According to r2SCAN, orthorhombic Pt4 Zn3 Zr1 [#51] has a reflectivity at 450 nm of 50 %, a reflectivity at 550 nm of 52 %, a reflectivity at 633 nm of 57 % and a reflectivity at 650 nm of 58 %.
At the HSE06 level, rhombohedral B2 Ba1 S4 [#148] shows a calculated VBM–CBM gap of 3.88 eV.
At the r2SCAN level, monoclinic Al1 Ca1 Cu1 Mg1 [#12] shows a cell volume per atom of 21.2 Å^3/atom.
At the r2SCAN level, the 99Ru Mössbauer spectrum of monoclinic Al1 O12 Ru2 Sr6 [#12] shows a Ru isomer shift relative to Ru metal of -0.11 mm/s, a Ru Mössbauer quadrupole coupling constant e²qQ of 0.21 mm/s, a V_zz at the Ru nucleus of 2.68 ×10²¹ V/m² and an asymmetry parameter η of the Ru EFG tensor of 0.92.
According to r2SCAN+rVV10, hexagonal Bi1 K2 Rb1 [#187] has an average atomic basin volume of rubidium from Bader analysis of 36.1 Å3, an average atomic basin volume of potassium from Bader analysis of 28.9 Å3 and an average atomic basin volume of bismuth from Bader analysis of 87.5 Å3.
At the r2SCAN level, monoclinic Ca2 Pt1 Zn2 [#12] shows a Ca 3d projected DOS at the Fermi level (states/eV per Ca atom) of 0.50, a Pt 5d projected DOS at the Fermi level (states/eV per Pt atom) of 0.16 and a Zn 3d projected DOS at the Fermi level (states/eV per Zn atom) of 0.006.
According to r2SCAN+rVV10, NiTh6Cl15 [Im-3m] has a net spin moment of 0.05 μ_B/atom.
At the r2SCAN level, orthorhombic Mo1 Si1 [#63] shows a C11 of 323 GPa, a C12 of 143 GPa, a C13 of 150 GPa, a C22 of 548 GPa, a C23 of 110 GPa and a C33 of 377 GPa.
According to r2SCAN, tetragonal Al1 As2 Ni7 Sb2 [#139] has an Im ε_inter at ħω = 0.5 eV of 67, an Im ε_inter at ħω = 0.75 eV of 51, an Im ε_inter at ħω = 1 eV of 50, an Im ε_inter at ħω = 1.25 eV of 49, an Im ε_inter at ħω = 1.5 eV of 35 and an Im ε_inter at ħω = 2 eV of 19.
At the r2SCAN level, tetragonal Ba2 In1 Pd4 Zn3 [#115] shows a reflectivity at 450 nm of 49 %, a reflectivity at 550 nm of 61 %, a reflectivity at 633 nm of 64 % and a reflectivity at 650 nm of 64 %.
According to r2SCAN with spin–orbit coupling, monoclinic Ti(SO₄)₂·2H₂O [#14] has a valence-band spin-splitting energy of 0.00 meV, a linear-in-k valence-band spin-splitting parameter of 0.00 eV Å, a conduction band spin-splitting energy of 0.00 meV and a coefficient α of the linear-in-k spin splitting in the conduction band of 0.00 eV Å.
According to r2SCAN, monoclinic Co1 Ge2 Mg2 [#12] has a C44 of 22.4 GPa, a C55 of 62.0 GPa, a C66 of 38.6 GPa, a C15 of 5.8 GPa, a C25 of 10.9 GPa and a C35 of -0.9 GPa.